DFT results

Crystal	System	Theory	Remark	Result
atomic N adsorbed on α-quartz SiO2(0001) with 9.7 geminal silanols per nm²	coverage 0.70 per nm²	rev-vdW-DF2//r2SCAN+rVV10	the same calculation in r2SCAN+rVV10 missed its lab check; at best metastable, as a reacted form is lower in r2SCAN+rVV10	adsorption energy (negative if bound) -0.10 eV; binding energy relative to ½ N2 (negative = more stable than ½ N2) 5.06 eV
ClF3 adsorbed on the fluorinated α-Al2O3(0001) surface with a bridging F density of 15.3 nm⁻²	associative (non-dissociative) adsorption at 0.73 nm⁻²	HSE06-D3//r2SCAN+rVV10	not checked against measurements	adsorption energy (negative if bound) -0.23 eV